Formula  Symmetry  Method  Spin-wave stiffness coefficient [meV Å²]  Micromagnetic exchange constant [pJ/m]
palladium(II) hexafluoropalladate(IV)  R-3c, #167  r2SCAN  466  3.6
Bi2In2Y5  Cmce, #64  r2SCAN  855  1.2